Calculated properties

Task: estimate the HSE result for substitutional Cd on the Mg site in MgAg2Zn (Fm-3m) (substitution level 1/8).
Answer: substitution energy 0.5 eV